At the HSE level, a Si interstitial in β-silicon nitride (charge -3, spin 1/2, about C3h symmetry, nucleus: N with 3 Si at 1.74 to 1.76 Å, 3.77 Å from the atom with the most spin, mean of 6 alike) shows an isotropic ¹⁴N hfcc of 0.05 MHz, a nitrogen-14 anisotropic hyperfine parameter (A∥ − a)/2 of 0.25 MHz, a C_Q(¹⁴N) of -2.45 MHz, an asymmetry parameter of the electric-field-gradient (EFG) tensor of 0.07, a spin density integrated over the atom's Voronoi cell of 0.009 electrons and a site-projected net spin of p character (PAW sphere) of 0.002 electrons.